Calculated properties

Q: What does vdW-DF3-opt1 give for 1T-tantalum(IV) sulfide?
A: The minimum optical phonon frequency ω_min at the Γ point (imaginary modes negative) is 220.9 cm⁻¹.

Q: What does DFT-r2SCAN give for InMg3Ni2Rh2 [Fmmm] ((100) plane strained biaxially by -3%)?
A: The minimum optical phonon frequency ω_min at the Γ point (imaginary modes negative) is 52.89 cm⁻¹.

Q: What does DFT-PBEsol give for YLiTe2 [I41/amd]?
A: The minimum optical phonon frequency ω_min at the Γ point (imaginary modes negative) is 42.55 cm⁻¹.

Task: estimate the SG4 result for InAlS2 [I4/mcm].
Answer: minimum optical phonon frequency ω_min at the Γ point (imaginary modes negative) 42.12 cm⁻¹

Q: What does DFT-HSE06 give for Al2Pd2MgBa [P-3m1]?
A: The minimum optical phonon frequency ω_min at the Γ point (imaginary modes negative) is 66.46 cm⁻¹.

Q: What does PET-MAD-S 1.6+D3(BJ) (machine-learned potential) give for Cd2MgS2Se [Imm2]?
A: The minimum optical phonon frequency ω_min at the Γ point (imaginary modes negative) is 47.75 cm⁻¹.

Q: What does rVV10 give for Ag2WS4 [I-42m] (+2% uniaxial strain along [100])?
A: The minimum optical phonon frequency ω_min at the Γ point (imaginary modes negative) is 41.44 cm⁻¹.

Task: estimate the r2SCAN+rVV10 result for WMoSe2Te2 [P3m1].
Answer: minimum optical phonon frequency ω_min at the Γ point (imaginary modes negative) 23.21 cm⁻¹

Q: What does MACE-MPA-0 (machine-learned potential) give for CrRh [P4/mmm]?
A: The minimum optical phonon frequency ω_min at the Γ point (imaginary modes negative) is 151.1 cm⁻¹.

Q: What does DFT-HSE06 give for Ta2BP [P63/mmc]?
A: The minimum optical phonon frequency ω_min at the Γ point (imaginary modes negative) is 103.5 cm⁻¹.

Task: estimate the DFT-PBEsol result for B20 MnSi [P213] (+2.25% biaxial strain in the (001) plane, other dimensions held).
Answer: minimum optical phonon frequency ω_min at the Γ point (imaginary modes negative) 200.1 cm⁻¹

Q: What does PET-OMAD-S (machine-learned potential) give for ZnRb2SiTe4 [I-42m]?
A: The minimum optical phonon frequency ω_min at the Γ point (imaginary modes negative) is 44.11 cm⁻¹.

Task: estimate the HSE12s result for Si3C [P-3m1] (+3% axial strain along [11-20] at fixed cross-section).
Answer: minimum optical phonon frequency ω_min at the Γ point (imaginary modes negative) 88.04 cm⁻¹

Task: estimate the PET-OMat-S (machine-learned potential) result for Sn4SSeTe2 [R-3m].
Answer: minimum optical phonon frequency ω_min at the Γ point (imaginary modes negative) -39.66 cm⁻¹

Task: estimate the DFT-r2SCAN result for yttrium sesquisulfide [P-3m1].
Answer: minimum optical phonon frequency ω_min at the Γ point (imaginary modes negative) 91.33 cm⁻¹

Q: What does DFT-r2SCAN give for InRb3P2 [Ibam] (cell parameters taken from K3InP2)?
A: The minimum optical phonon frequency ω_min at the Γ point (imaginary modes negative) is 49.80 cm⁻¹.